Task: estimate the WC result for a (110)-oriented surface of 3C-carborundum [F-43m, No. 216] (H-terminated 7.7 Å slab).
Answer: conduction band minimum below the vacuum level 3.17 eV

Q: What does PBEsol give for a (001)-oriented surface of rock salt sodium fluoride [Fm-3m, No. 225] (7.0 Å thick layer)?
A: The surface energy σ is 0.32 J m⁻².

Task: estimate the HSE06@PBE result for a 2D slab of HAlO2.
Answer: calculated Eg 5.92 eV

Q: What does HSE06 give for the (100) surface of ScAlO3 [C2/m] (12.5 Å film)?
A: The calculated minimum direct energy gap is 6.261 eV.

Q: What does HSE06@PBE give for a (010)-oriented surface of ordered Ga0.8Al0.2As [Cm, No. 8] (4.1 Å thick layer)?
A: The E_vac − E_VBM is 5.71 eV.

Task: estimate the LDA result for a (110)-oriented surface of NiCuAl2 [P4/mmm, No. 123] (6.2 Å thick layer).
Answer: DOS within ~0.2 eV of EF 0.398 states/eV per atom

Q: What does PBE give for a (001)-oriented surface of YIn2N3 [Immm, No. 71] (10.0 Å thick layer)?
A: The WF is 4.90 eV.

Q: What does HSE06@PBE give for a (100)-oriented surface of K2HgO2 [I4/mmm, No. 139] (7.8 Å thick layer)?
A: The calculated Eg is 2.75 eV.

Q: What does MACE-MPA-0 (machine-learned potential) give for the (101) surface of Gd2O2Se [I4/mmm] (10.9 Å film)?
A: The surface energy σ is 0.91 J m⁻².

Q: What does PBEsol give for the (010) surface of PdS2 [Pbca] (11.2 Å film)?
A: The average distance from each atom to its closest neighbor is 2.154 angstrom, the film thickness measured between the outermost atomic centers is 9.930 angstrom and the minimum distance between any two atoms is 2.069 angstrom.

Task: estimate the PBE+D3(BJ) result for a 2D slab of Sb2Se2Te [R-3m, No. 166] (1 layer thick).
Answer: E_vac − E_VBM 5.41 eV

Task: estimate the PBE result for As substituting for P (site 2 of 3) in a sheet of SiP (1 in 18) (remark: doubtful).
Answer: E_vac − E_VBM 5.83 eV